Simulation summary

rhombohedral KNbS3 (R3m) by r²SCAN => mass density 3.173 g/cm3, average nearest-neighbor distance 2.497 Å, a 6.897 Å, unit cell dimension c 8.695 Å, mean distance between the S site and its first-shell neighbors 2.265 Å